DFT results

Compound & Symmetry & Case & expt. & Functional & Remark & Result \\
\hline
GaSiO₃ & No. 4 & - & - & HSE06 & - & calculated least direct gap 3.36 eV \\
pyrite-type SiP2 & Pa-3 & - & - & derived from the RPA on formation and cohesion (on r2SCAN's orbitals) & - & formation energy of a compound per P atom by the RPA -0.24 eV \\
Zn₂AlO₂N & No. 36 & - & - & r2SCAN & - & net moment 0.00 μB/atom \\
Ruddlesden-Popper Sr₂MnO₄ & - & - & - & PBEsol+DMFT at 600 K & - & magnetic ions' share of the states at the poorer edge of the gap by DMFT, taken as 0 if there is no gap or a wide band sets it 59 % \\
PrCuSn2 & Cmcm & - & - & r2SCAN & - & volume 23.9 Å³/atom \\
Mg4ZnO5 & C2/m & - & - & G0W0 with the Bethe-Salpeter equation (from r2SCAN) & - & energy of the lowest direct exciton by G0W0 and the Bethe-Salpeter equation 6.38 eV; calculated binding energy of the exciton that the optical gap counts 0.64 eV \\
scandium triiodide & No. 148 & (0001) face & - & r2SCAN+rVV10 & - & surface energy 0.11 J/m2 \\
cobalt dioxide & No. 12 & - & - & the RPA on the spins' coupling (on r2SCAN+U's orbitals) & - & lead of parallel spins by the RPA -68 meV per magnetic atom \\
CoSeO₄·5H₂O & No. 2 & - & density 2.512 g/cm³ (triclinic) & r2SCAN+U & - & density 2.56 g/cm³; energy above competing phases 1 meV/atom \\
Rh₂ZrGa & No. 139 & - & - & r2SCAN & - & calculated band gap 0.00 eV \\
Gd₄Te₇ & No. 115 & - & - & r2SCAN with spin-orbit coupling in second variation & - & orbital moment of the most magnetic atom in r2SCAN 0.021 μB \\
SrCaCl₂F₂ & No. 129 & - & - & r2SCAN+rVV10 & - & density 3.61 g/cm³; energy above competing phases 11 meV/atom; cohesive energy 5.05 eV/atom \\
Dy₄Mg₃Co₂ & No. 10 & (001) face & - & r2SCAN & - & work function 3.39 eV \\
SiPN₃ & No. 4 & start: r²SCAN & - & GW (G₀W₀@r2SCAN) & - & calculated band gap 6.78 eV \\
NaBiSe₂ & No. 166 & - & - & r2SCAN+rVV10 & - & volume 26.4 Å³/atom \\
V₃CAs & No. 63 & - & - & r2SCAN & - & bulk modulus 201 GPa \\
Ca₃Ag₃Al₈ & No. 71 & - & - & r2SCAN & - & net moment 0.00 μB/atom \\
ZnAlSbTe & No. 160 & - & - & r2SCAN+rVV10 & - & volume 28.7 Å³/atom \\
Fe₇Al₁₂ & No. 2 & - & - & r2SCAN & - & energy of formation -0.23 eV/atom \\
RuAl2 & Fddd & - & - & AFQMC on cohesion (with the RPA's size correction) & - & cohesive energy by AFQMC 5.45 eV per atom; share of the cohesive energy that comes from correlation 68 % \\
zinc monoarsenide & No. 61 & - & - & r2SCAN & - & energy of formation -0.20 eV/atom \\
MgZrN2 & I41/amd & - & - & r2SCAN, quasi-harmonic to first order & - & thermal expansion along c at 300 K by r2SCAN 13.3 10⁻⁶/K \\
bilayer Ruddlesden-Popper Sr₃Mo₂O₇ & - & (001) face & - & r2SCAN & - & surface energy 0.84 J/m2 \\
HgIn2Te2 & Ibam & - & - & derived from r2SCAN and from the RPA on formation and cohesion (on r2SCAN's orbitals) & - & disagreement between the RPA's formation energy and the functional's 0.006 eV per atom \\
ullmannite-type PdSbTe & - & - & - & derived from r2SCAN and from the RPA on the volume (on r2SCAN's orbitals) & - & shrinkage by the RPA 2.1 % \\
NbMo & Pm-3m & - & - & r2SCAN & - & energy of formation -0.13 eV/atom \\
Tl₂B₂Se₇ & No. 15 & - & - & G0W0 with the Wannier-Mott model (from r2SCAN) & estimated for the indirect exciton, with the direct one at 2.44 eV, and with the binding by the Wannier-Mott model & calculated optical gap by G0W0 and the Bethe-Salpeter equation 2.35 eV \\
Al(SeH)Se & No. 29 & - & - & r2SCAN & - & bulk modulus 12 GPa \\
MnCo₂Al₄ & No. 166 & (0001) face & - & r2SCAN & - & work function 4.10 eV \\
NaZr2VF11 & C2/m & - & - & r2SCAN+U & - & largest atomic moment 2.27 μB; magnetisation 0.00 T; lead of parallel spins over the best other order -1 meV per magnetic atom \\
Ti₅NbC₅ & No. 12 & (20-1) face & - & r2SCAN & - & surface energy 2.01 J/m2 \\
LiScSiO4 & Pnma & - & - & r2SCAN & - & net moment 0.00 μB/atom \\